First-principles data

Formula; Space group; Case; expt.; Method; Remark; ΔH_f [eV/atom]
PbSn2SSe2; P3m1; -; -; DFT (PBEsol); -; -0.48
Hf6ZrSnO16; Amm2; -; -; MACE-MPA-0 (machine-learned potential); -; -3.40
Sr2ZrPbO6; Fm-3m; -; -; DFT (PBE); doubtful: it includes the strain energy of another functional's geometry; -2.39
Co3NiGe2; Pm; -; -; DFT (PBEsol); -; -0.25
YCo4Ni; Cmmm; -; -; DFT (PBEsol); -; -0.12
BaSrHf2O6; Fm-3m; -; -; DFT (PBE); doubtful; -3.39
ZrGeSi4N8; F-43m; -; -; SCAN; -; -0.97
CaZrSi2; Amm2; -; -; MACE-MPA-0 (machine-learned potential); -; -0.57
SnGe2N4; P21/m; -; -; DFT (PBE); doubtful: it includes the strain energy of another functional's geometry; 0.14
Hf3ZrS2Se4Te2; -; two-dimensional (2D) nanosheet; -; PET-OMAD-S (machine-learned potential); -; -1.26
TiGeN2O; Cm; -; -; DFT (PBEsol); -; -1.20
HfSSe; P3m1; two-dimensional (2D) nanosheet, 1 layer; -; DFT (LDA); doubtful: it includes the strain energy of another functional's geometry; -1.45
ZrP2S6; P42/m; -; -; DFT (PBEsol); doubtful: it includes the strain energy of another functional's geometry; -0.82
Sc4InN5; R-3m; -; -; vdW-DF-cx; doubtful: it includes the strain energy of another functional's geometry; -1.90
PdPb2Sn2; P2/c; -; -; DFT (PBE); -; -0.17
defect chalcopyrite CdGa2S4; -; -; -; DFT (PBEsol); -; -0.70
chalcopyrite CuGaSe2; I-42d; -; formation enthalpy = -316.6 kJ/mol; DFT (PBE); doubtful: it includes the strain energy of another functional's geometry; -0.47
Y4As2S3; P-6m2; -; -; DFT (LDA); -; -1.72
W3MoTe8; Pm; -; -; DFT (PBE); doubtful: it includes the strain energy of another functional's geometry; -0.09
IrSi; P213; -; IrSi (Pnma): formation enthalpy = -134 kJ/mol (298 K); SevenNet-l3i5 (machine-learned potential); -; -0.60
2H-SnS2; -; two-dimensional (2D) nanosheet, 1 layer; -; PBEsol+D3(BJ); doubtful: it includes the strain energy of another functional's geometry; -0.47
PdAuSn8; C222; -; -; DFT (PBEsol); doubtful: it includes the strain energy of another functional's geometry; -0.21
ZrMoIr2Si2; Pmn21; -; -; DFT (LDA); doubtful: it includes the strain energy of another functional's geometry; -0.86
MgGeTi2O6; R3; -; -; MACE-MPA-0 (machine-learned potential); -; -2.68